| formula | space group | system | theory | remark | result |
|---|---|---|---|---|---|
| Mo(N(CH3)2)4/SiH2Cl2 thermal ALD of Mo5Si3 on Si-terminated Mo5Si3(110) | - | doses: 10 Pa for 2 s then 100 Pa for 10 s, with 5 s purges | a mean-field microkinetic model on optB88-vdW//rev-vdW-DF2 (worse than guessing on published processes) | this model missed its lab check; growth from the precursor alone may be false; the model has no sink for the precursor's carbon, so any that stays limits growth; some by-products' volatility is assumed; no growth of Mo5Si3, with solid C favoured; that may be false, as this functional puts deposition too far uphill | net growth per cycle (GPC) of Mo at 100 °C 0.00 atoms/nm²; net growth per cycle (GPC) of Si at 100 °C 0.00 atoms/nm² |
| the reaction SiH3CH3* → CH3* + SiH3* on Si-terminated tetragonal WSi2(112) precovered with 16.9 F per nm² | - | 1.24 nm² cell | harmonic transition-state theory on rev-vdW-DF2 | this method missed its lab check on clean surfaces' barriers; the layer has a lower arrangement that the search missed; the barrier may be too high, as the path starts above the reactants' lowest state; the surface itself rearranges; counts from the reactant's rearranged layer; the top may be too high, as its layer is in a higher form than the reactant's; may include a further rebuilding of the surface; only an estimate, as no saddle converged | log10 of the reactive sticking coefficient at 300 °C, neglecting site blocking by the layer -52.7 |
| cubic yttrium(III) oxide | - | Al_Y–Hf_Y, charge 0, spin 1/2, on the Y site with 6 O at a mean 2.28 Å and the Y site with 6 O at a mean 2.28 Å, about C1 symmetry, nucleus: Y with 6 O at 2.26 to 2.35 Å, 3.8 Å from the atom with the most spin | DD-PBE0 on HSE06 geometries | hardly checked against measurements for such a metal; the orbital term is left out, and may be large; the isotropic part lacks core polarization | isotropic HFCC of ⁸⁹Y -21.1 MHz; axial component b of the ⁸⁹Y hyperfine tensor (where A∥ = a + 2b) -2.64 MHz |
| amorphous Ga-Zn mixed oxide with a molar Ga-to-Zn ratio of 2:1 | - | Zn atom (bonded to 5 O; to 4 O without the defect; 3.84 Å from the defect) at an O vacancy holding one H (charge +1; as H on metal; the missing O was bonded to 3 Ga; nearest metals Ga at 1.8 Å, Ga at 1.9 Å, Ga at 2.8 Å, Ga at 3.5 Å and Ga at 3.7 Å) | HSE06 on r2SCAN geometries | such values missed their lab check; a learned potential made the glass; includes a lasting rearrangement of the glass | electric quadrupole interaction constant C_Q(⁶⁷Zn) -20.7 MHz |
| (111) surface of iridium with 25% of its fcc hollows occupied by oxygen in a 2×2 superstructure | - | W atom (in Cl3OW; bonded to O and 3 Cl, and to O and Ir of the surface) of reacted WOCl4 (split into Cl3OW (on Ir and O) and Cl (on Ir)), 0.98 nm⁻² coverage | RPBE ΔSCF on r2SCAN+rVV10 geometries | its lab check passed, but had no case like this; its calibration, in a metal, may not carry over; other products may be lower; less sure for a transition metal in a compound | BE(W 4f7/2) relative to the Fermi edge with single-line experimental calibration 33.40 eV |
| 4H-SiC | P63mc | C on Si's site next to Sc on Si's site, 4H polytype, charge -1, on the Si site with 4 C at 1.88 to 1.89 Å, atom: Sc with 4 C at 2.10 to 2.15 Å, part of the defect | PBEsol ΔSCF on r2SCAN geometries | such values missed their lab check, which had only other elements | Sc 2p XPS chemical shift vs. Sc on the Si site (q = -1) -0.04 eV |
| clean wurtzite ZnO(10-10) | - | Mo atom (bonded to 6 F, and to O of the surface) of intact adsorbed MoF6, 0.75 nm⁻² coverage | PBEsol ΔSCF on r2SCAN+rVV10 geometries | its lab check passed, but had no case like this; its calibration, in a metal, may not carry over; at best metastable, as a reacted form is lower; a bond of the surface opens; less sure, as electrons probably drifted into a level that the hole pulls down; functionals disagree widely; less sure for a transition metal in a compound | Mo 3d5/2 BE (vs. E_vac of the adsorbate-free surface, one-point calibration to experiment) 238.41 eV |
| hexagonal Hf (hafnium metal) | P63/mmc, No. 194 | Cr_i migration | PBEsol on r2SCAN geometries | the same calculation in r2SCAN missed its lab check | height of the highest saddle point above the substitutional configuration of the diffusing atom 1.40 eV |
| near-interface oxygen interstitial in a-HfO2/ML-MoS2 | - | 0.1 Å into the monolayer MoS2 from interface 1, bonded to 1 S at charge 0, bonded to 1 H + 1 Hf at charge -2 | r2SCAN+rVV10 | one site in one model; the defect moves or rebonds away from this site; the same calculation in HSE06 missed its lab check | trap energy above the valence band of 1L MoS2, 0/-2 transition 1.21 eV |
| trigonal Ni2Al3 | P-3m1, No. 164 | P_i migration, in its equilibrium configuration P kicks out a host Al atom and occupies its site | RPBE on rescaled r2SCAN geometries | not checked against measurements | diffusion barrier in the (001) plane without zero-point correction 0.66 eV; diffusion barrier in the (001) plane with r2SCAN zero-point correction 0.64 eV |
| MgO | Fm-3m | F on O's site, charge +1 | HSE06 (partly with r2SCAN force constants) + T-matrix | not checked against measurements; the defect's scattering is probably a little low; a charged defect's resonance can depend on the cell's size | ν_res, lowest resonant scattering frequency of phonons, sharp or broad, from phase shifts 7.6 THz |
| α-aluminium oxide | - | Mg_Al–Si_Al, spin-1/2 center with charge -1 and roughly C1 symmetry | r2SCAN on HSE06 geometries | this charge is never the stable one | net spin magnetization summed over all Al sites 0.03 electrons; net spin magnetization summed over all Mg sites 0.00 electrons; net spin magnetization summed over all O sites 0.44 electrons; net spin magnetization summed over all Si sites 0.52 electrons |
| argutite (germanium oxide) | - | Br_i, in the most stable geometry along its diffusion pathway | DFT-HSE06 | not checked against measurements | minimum principal component of the elastic dipole tensor, charge state +1, Fermi level at the valence band maximum (positive for expansion) 30.8 eV; middle eigenvalue of the elastic dipole tensor, charge state +1, EF at the valence band maximum (positive for lattice expansion) 41.5 eV; highest principal component of the elastic dipole tensor, P_max (charge state +1, Fermi level at the valence band maximum, positive for expansion of the host) 47.1 eV |
| amorphous In-Ga mixed oxide with a molar In-to-Ga ratio of 1:2 | - | O atom (neighbours Ga at 1.82 Å (which has 4 O), In at 2.06 Å (5 O), In at 2.12 Å (6 O)), melt-quench model no. 6, without defects, 1 eV smearing, energy calibration from the experimental ZnO peak position | r2SCAN with half a core hole | such values missed their lab check; a learned potential made the glass | X-ray absorption onset E_onset at the O K edge (0.25 Mb criterion) 532.12 eV; normalized first moment of the O K-edge XAS spectrum over 528–548 eV 538.79 eV; location of the 1st of 2 maxima in the O K-edge absorption cross-section 535.4 eV; O K-edge XAS peak position (peak 2 of 2) 538.6 eV |
| bare (110) facet of InAs | - | gain peak (mostly the umbrella of CH3 bonded to Si) in the infrared difference spectrum (after less before, reacting groups only, field normal to the surface, 20 cm-1 line width) of the step SiMe3(NMe2) → SiMe3* + NMe2*, computational cell 1.6 nm² in area | r2SCAN+rVV10 | not checked against measurements; the product may have lower forms | integrated absorption intensity A gained per cell, as for one IR line of equal height 7.1 km/mol |
| tetragonal TiO2 (titania) | I41/amd, No. 141 | anatase, shearing (010) planes in the [100] direction, other stresses allowed to relax | DFT-r2SCAN | past the first instability in r2SCAN | lowest Christoffel eigenvalue ρv² over all propagation directions at 17.5% shear strain -75.9 GPa; lowest Christoffel eigenvalue ρv² over all propagation directions at 21% shear strain 25.8 GPa; lowest Christoffel eigenvalue ρv² over all propagation directions at 35% shear strain -18.2 GPa |
| β-Si3N4(0001) with 6.0 Si-H and 6.0 NH per nm² | - | Br atom (no bond to the surface; accepting 3 H bonds from N) of reacted HBr (split into Br (with no bond to the surface) and H (on N)), 0.67 nm⁻² coverage | PBEsol ΔSCF on r2SCAN+rVV10 geometries | not checked against measurements; other products may be lower | Br 3d5/2 core-electron binding energy shift (ΔCEBE) relative to Br bound to H in an isolated HBr molecule -5.72 eV |
| Ge(111), with one H on each top Ge atom | - | etch step (*Ge)SiF3 → *GeF + SiF2(g) (SiF2 leaving), 1.25 nm² cell | HSE06-D3(BJ)//r2SCAN+rVV10 | its k-points omit Γ, so the gap may be too wide | calculated electronic gap of the starting thin slab model, counting surface states 1.82 eV; position of the slab's highest filled level prior to reaction, with the vacuum level set to zero -5.27 eV; position of the slab's lowest empty level prior to reaction, with the vacuum level set to zero -3.45 eV; calculated thin-slab band gap including surface states after the reaction step and removal of any gaseous product 1.81 eV; vacuum-referenced energy of the slab's highest occupied state after reaction and desorption of any volatile product -5.17 eV; slab LUMO energy vs. vacuum after reaction, with any gas-phase product removed -3.36 eV |
| 4-atom zinc cluster adsorbed on θ-TaN(0001) whose next N sites are all filled by NH | - | no reaction with the surface | r2SCAN+rVV10 | this method missed its lab check; a larger cell may hold a lower, longer shape; the program warned about an electronic state; the slab's magnetism may be an artefact; an idealized termination | total energy difference, heaped or upright configuration minus flat-lying configuration -0.82 eV |
| amorphous In-Zn oxide (In:Zn = 1:2) | - | O atom (of those within 4 Å) whose 1s level changes most at an O vacancy (charge +2) | r2SCAN with a full core hole | such values missed their lab check; a learned potential made the glass; some sites aren't minima in HSE06; some sites include a lasting rearrangement of the glass | highest value over 31 sites of the oxygen K-edge X-ray absorption onset shift, referenced to the same atom without the defect 0.34 eV; 1σ(ΔE_onset) for O K-edge absorption over 31 sites 0.34 eV; site-averaged O K-edge onset shift ΔE_onset for O bonded to 2 In and 1 Zn (3 sites, relative to the same atom in the defect-free cell) -0.32 eV; site-averaged O K-edge onset shift ΔE_onset for O bonded to 2 In and 2 Zn (8 sites, relative to the same atom in the defect-free cell) -0.11 eV; site-averaged O K-edge onset shift ΔE_onset for O bonded to 1 In and 3 Zn (10 sites, relative to the same atom in the defect-free cell) -0.07 eV; shift of the O K-edge absorption onset relative to the same atom without the defect, mean over the 5 sites bonded to 4 Zn -0.35 eV |
| amorphous Ga-Zn mixed oxide with a molar Ga-to-Zn ratio of 5:1 | - | O atom (bonded to 2 Ga and 1 Zn; 3.24 Å from the defect) at an O vacancy (charge +2; the missing O was bonded to 2 Ga and 1 Zn; nearest metals Ga at 1.8 Å, Zn at 2.4 Å, Ga at 2.5 Å, Ga at 3.2 Å and Ga at 3.5 Å) | LAK on r2SCAN geometries | such values missed their lab check; a learned potential made the glass | ¹⁷O NMR quadrupolar coupling parameter C_Q 4.30 MHz |
| α-quartz silicon dioxide | P3221, No. 154 | Mg_Si–Na_i, charge 0, spin 1/2, about C1 symmetry, nucleus: Mg with 4 O at 1.82 to 1.97 Å, part of the defect, 1.97 Å from the atom with the most spin | DD-PBE0 on HSE06 geometries | - | N↑ − N↓ in the atom's Voronoi cell -0.011 electrons |
| the aqueous cleavage of the Si-N bond of SiF3-NHCH3 (a cluster model of SiCN) by HF2⁻ | - | 3 further explicit waters, etchant at 1 mol/L, associative path | ωB97M-V/C-PCM//B3LYP-D4 | this method missed its lab check; ωB97M-V's Si-N barriers are far below those from measured etch rates | largest free energy barrier at 25 °C measured from the reactants or any preceding minimum 52.5 kJ/mol; log₁₀(k_TST/s⁻¹) per bond (25 °C, [etchant] = 1 M) 3.6 |
| reaction Rh(C2H4)2(Cp)* → Rh(C2H4)2* + (Cp)* on Rh(100) | - | - | harmonic transition-state theory on optB88-vdW//rev-vdW-DF2 | the same calculation in rev-vdW-DF2 missed its lab check on barriers; the barrier may be too low, as DFT didn't follow the whole path | 300 °C reverse rate constant per site at unit coverages, log10(k/s⁻¹) -0.3; log10 of the probability of reaction per surface impingement from the gas at 300 °C 0.0 |